LDA run on O4ScTa (P-4m2), fixed YTaO4 cell finished: mean distance to the closest neighbouring atom = 2.022 angstrom, mean Sc-site bond distance (CN = 8) = 2.274 angstrom
r2SCAN run on CoNi3Si2 (Pmc21), +1.5% shear strain between [100] and [010] finished: mean distance to the closest neighbouring atom = 2.281 angstrom, shortest Co–neighbor distance in the first coordination shell = 2.297 angstrom, maximum first-shell bond length around cobalt = 2.690 angstrom
PBEsol run on C4Ti3W (R-3m), +2% equibiaxial strain in (0001), other strain components zero finished: mean distance to the closest neighbouring atom = 2.175 angstrom, shortest C–neighbor distance in the first coordination shell = 2.171 angstrom, maximum first-shell bond length around carbon = 2.194 angstrom
PBEsol run on Pb2ZrTiO6 (I4mm), -2.4% biaxial strain in the (001) plane, other dimensions held finished: mean distance to the closest neighbouring atom = 2.031 angstrom, shortest Ti–neighbor distance in the first coordination shell = 1.832 angstrom, maximum first-shell bond length around titanium = 2.189 angstrom
PBEsol run on AlGaIn2O6 (R3), fixed Sc2GaAlO6 cell finished: mean distance to the closest neighbouring atom = 1.930 angstrom, mean In-site bond distance (CN = 6) = 2.159 angstrom
PBE run on AgAsMnS3 (Cc), fixed AgHgAsS3 cell finished: mean distance to the closest neighbouring atom = 2.379 angstrom, mean Mn-site bond distance (CN = 4) = 2.455 angstrom
PBE run on HfSi (Pnma), fixed TiSi cell finished: mean distance to the closest neighbouring atom = 2.475 angstrom, mean Hf-site bond distance (CN = 7) = 2.632 angstrom
PBE run on CrGeTe3, ultrathin sheet, biaxial strain ε∥ = +2% finished: mean distance to the closest neighbouring atom = 2.629 angstrom, out-of-plane distance between the outermost atoms = 3.374 angstrom, shortest Cr–neighbor distance in the first coordination shell = 2.792 angstrom, maximum first-shell bond length around chromium = 2.792 angstrom
PBE run on Al5Ta3 (Pmmm), applied [010]–[100] shear of +5.4% finished: mean distance to the closest neighbouring atom = 2.740 angstrom, shortest Ta–neighbor distance in the first coordination shell = 2.737 angstrom, maximum first-shell bond length around tantalum = 3.015 angstrom
PBEsol run on CoTiCu2 (Pmmm), on the lattice of CoNiCu2 finished: mean distance to the closest neighbouring atom = 2.388 angstrom, mean Ti-site bond distance (CN = 12) = 2.510 angstrom
PBEsol run on CoRhRu2 (Pmm2), +3% equibiaxial strain in (001), other strain components zero finished: mean distance to the closest neighbouring atom = 2.622 angstrom, shortest Co–neighbor distance in the first coordination shell = 2.613 angstrom, maximum first-shell bond length around cobalt = 2.745 angstrom
PBE run on S2Ti, ultrathin sheet finished: mean distance to the closest neighbouring atom = 2.429 angstrom, out-of-plane distance between the outermost atoms = 2.840 angstrom, a = 3.413 angstrom, mean Ti-site bond distance (CN = 6) = 2.429 angstrom
r2SCAN run on Hf5ZrN6 (P-6m2), -3% biaxial strain in the (0001) plane, other dimensions held finished: mean distance to the closest neighbouring atom = 2.217 angstrom, shortest N–neighbor distance in the first coordination shell = 2.208 angstrom, maximum first-shell bond length around nitrogen = 2.248 angstrom
r2SCAN run on GeRu4Si3 (R3), +3% equibiaxial strain in (0001), other strain components zero finished: mean distance to the closest neighbouring atom = 2.417 angstrom, shortest Si–neighbor distance in the first coordination shell = 2.416 angstrom, maximum first-shell bond length around silicon = 3.050 angstrom
PBE run on GaIn3P4 (Cm), +1.5% equibiaxial strain in (001), other strain components zero finished: mean distance to the closest neighbouring atom = 2.508 angstrom, shortest P–neighbor distance in the first coordination shell = 2.441 angstrom, maximum first-shell bond length around phosphorus = 2.623 angstrom
PBEsol run on BaHfO6SrTi (Pmmm), -3% uniaxial deformation along [001], cell otherwise fixed finished: mean distance to the closest neighbouring atom = 2.122 angstrom, shortest O–neighbor distance in the first coordination shell = 1.924 angstrom, maximum first-shell bond length around oxygen = 2.039 angstrom